DFT results

When monoclinic WReS2Se2 (#6) is calculated with PBE+D3(BJ), the density of states N(E) averaged over approximately E_F ± 0.4 eV is 0.393 states/eV per atom. We ran DFT-PBE on monoclinic Li4Au2GaP (#8) and found that its density of states N(E) averaged over approximately E_F ± 0.4 eV is 0.224 states/eV per atom. When cubic Hg3PbS4 (#221) is calculated with DFT-PBEsol, the density of states N(E) averaged over approximately E_F ± 0.4 eV is 0.256 states/eV per atom, the Hill shear modulus is 25.99 GPa, the E_Hill is 69.76 GPa and the frequency of the highest optical mode at Γ in the computed cell is 230.0 1/cm. When a neutral Ge vacancy (V_Ge) in tetragonal RuPd2NiGe2 (#115) (24-atom cell) is calculated with DFT-PBE, the density of states N(E) averaged over approximately E_F ± 0.4 eV is 0.705 states/eV per atom. When Se substituting for N (next to 2 Nb and 4 Ti) in Ti5NbC3N3 (Cm) (16.7% Se) is calculated with DFT-PBEsol, the density of states N(E) averaged over approximately E_F ± 0.4 eV is 0.340 states/eV per atom. We ran DFT (LDA) on trigonal HfZrTiN3 (#156) (under +3% of biaxial strain in the (0001) plane) and found that its density of states N(E) averaged over approximately E_F ± 0.4 eV is 0.361 states/eV per atom. When substitutional Zn on the Ge site (Zn_Ge) in monoclinic ordered WGe0.5Si1.5 (#10) (1 in 4) is calculated with DFT-r2SCAN, the density of states N(E) averaged over approximately E_F ± 0.4 eV is 0.240 states/eV per atom. We ran SCAN on a neutral Ta vacancy (V_Ta) in orthorhombic TiTaAl4 (#38) (36-atom cell) and found that its density of states N(E) averaged over approximately E_F ± 0.4 eV is 0.400 states/eV per atom.